First-principles data

r²SCAN run on Sc3PtSn3 in C2/m finished: electrons per atom (filled shells, Sn 5p) = 3.1, band centre from the Fermi level (filled shells, Sn 5p) = -2.92 eV